First-principles data

formula; symmetry; system; functional; remark; result
Ti₄Ru₅Ga; P4/mmm; -; r²SCAN; -; electronic density of states near the Fermi level (within about 0.2 eV) 0.243 states/eV per atom
Sc3RhIn3Sn2; P-62m; (10-10) surface, 6.3 Å film; r2SCAN+SOC; -; electronic density of states near the Fermi level (within about 0.2 eV) 0.707 states/eV per atom
Ba₄Ag₂N; -; (010) thin film, about 12 Å thick (on the ordered crystal's own axes), with Sr for the outermost Ba; r²SCAN; -; electronic density of states near the Fermi level (within about 0.2 eV) 0.794 states/eV per atom
Ag₅In₄; P-1; (0 0 1) facet, 8.8 Å film; LDA; -; electronic density of states near the Fermi level (within about 0.2 eV) 0.422 states/eV per atom
CaPtSiGe2; I4mm; -; r²SCAN; -; electronic density of states near the Fermi level (within about 0.2 eV) 0.310 states/eV per atom
WIr; -; (110) thin film, about 8 Å thick, with Al for the outermost Ir; HSE; -; electronic density of states near the Fermi level (within about 0.2 eV) 0.498 states/eV per atom
CeRh₂Ge₂; I4/mmm; (1 0 0) facet, 4.1 Å film; HISS; -; electronic density of states near the Fermi level (within about 0.2 eV) 0.527 states/eV per atom
Sr₃Au₄Al₂; C2/m; (0 1 0) facet, 9.1 Å film; r²SCAN; -; electronic density of states near the Fermi level (within about 0.2 eV) 0.506 states/eV per atom
NbNiGe; Pnma; (1 0 0) facet, 9.4 Å film; vdW-DF3-opt1; -; electronic density of states near the Fermi level (within about 0.2 eV) 0.934 states/eV per atom
YAg2In; Fm-3m; (110) surface, 9.7 Å film; LDA; -; electronic density of states near the Fermi level (within about 0.2 eV) 0.616 states/eV per atom
Pd₅BiSe₂; I4/mmm; -; HSE06+D3(BJ); -; electronic density of states near the Fermi level (within about 0.2 eV) 0.355 states/eV per atom
LaPd₄In₂; I4/mmm; -; optB88-vdW; -; electronic density of states near the Fermi level (within about 0.2 eV) 0.454 states/eV per atom
Au₂Ag₃; Immm; (0 1 0) facet, 8.2 Å film; r²SCAN; doubtful; electronic density of states near the Fermi level (within about 0.2 eV) 0.245 states/eV per atom
ZnInGa; C2/m; (0 0 1) facet, 11.9 Å film; HSE; doubtful; electronic density of states near the Fermi level (within about 0.2 eV) 0.319 states/eV per atom
NbW₂Mo₃; Cmmm; (0 1 0) facet, 4.7 Å film; HISS; -; electronic density of states near the Fermi level (within about 0.2 eV) 1.266 states/eV per atom
CrMnSe₄; P2/m; 2D slab, 1 layer; HSE; -; "electronic density of states near the Fermi level (within about 0.2 eV) 0.208 states/eV per atom; spin polarization near the Fermi level 44.76 %; highest spin magnetic moment among all atomic sites 3.592 Bohr magnetons"